| Formula | System | Functional | Remark | Result |
|---|---|---|---|---|
| amorphous InGaZnO_x (In/Ga/Zn molar ratio 1/1/4) | O vacancy (charge +1; the missing O was bonded to 1 In and 2 Zn; nearest metals Zn at 1.6 Å, Zn at 1.7 Å, Zn at 2.7 Å, In at 3.0 Å and In at 3.1 Å) | LAK on r2SCAN geometries | not checked against measurements; a learned potential made the glass; it may ionize in a larger cell; this form is never the stable one in HSE06 | rms EPR linewidth ΔB$_{rms}$ (whole pattern, In, Ga and H hyperfine structure) 6.8 mT; rms width of the whole ESR spectrum from In, Ga and H hyperfine coupling with the dominant nucleus omitted 4.8 mT; spin PR (fraction of the ~160-atom supercell) 0.055 |
| amorphous Ga-Zn-O with Ga:Zn = 1:5 | O vacancy (charge +1; the missing O was bonded to 2 Ga and 1 Zn; nearest metals Ga at 1.6 Å, Zn at 1.8 Å, Ga at 2.1 Å, Zn at 3.4 Å and Zn at 3.4 Å) | LAK on r2SCAN geometries | not checked against measurements; a learned potential made the glass; this form is never the stable one in HSE06 | rms EPR linewidth ΔB$_{rms}$ (whole pattern, In, Ga and H hyperfine structure) 68.8 mT; rms width of the whole ESR spectrum from In, Ga and H hyperfine coupling with the dominant nucleus omitted 1.3 mT; spin PR (fraction of the ~150-atom supercell) 0.053 |
| amorphous In-Ga-Zn oxide (In:Ga:Zn = 3:2:1) | O vacancy (charge +1) | r²SCAN | not checked against measurements; a learned potential made the glass; such forms are almost never the stable ones; most sites may ionize in a larger cell | total In, Ga and H hyperfine broadening of the ESR signal (1σ), average of 17 sites 186.1 mT; SD of the complete ESR hyperfine pattern from In, Ga and H (minimum of 17 sites) 37.8 mT; maximum standard deviation of the full EPR spectrum due to In, Ga and H hyperfine coupling among 17 sites 451.8 mT; standard deviation (1σ) across 17 sites of the overall rms ESR linewidth from In, Ga and H hyperfine coupling 122.7 mT |
| amorphous In-Ga-O with In:Ga = 3:1 | O vacancy (charge +1; the missing O was bonded to 4 In; nearest metals In at 2.2 Å, In at 2.3 Å, In at 2.3 Å, In at 2.4 Å and In at 3.6 Å) | LAK on r2SCAN geometries | not checked against measurements; a learned potential made the glass; it may ionize in a larger cell; this form is never the stable one in HSE06 | rms EPR linewidth ΔB$_{rms}$ (whole pattern, In, Ga and H hyperfine structure) 114.6 mT; rms width of the whole ESR spectrum from In, Ga and H hyperfine coupling with the dominant nucleus omitted 70.4 mT; spin PR (fraction of the ~180-atom supercell) 0.121 |